Computed values

With optB86b-vdW on r2SCAN geometries, we obtain for migration of the Cu interstitial in Hf in P6₃/mmc, hexagonal (remark: the same calculation in r2SCAN missed its lab check; a lower path may be missing) an energy of the highest saddle above the substitutional guest of 2.11 eV.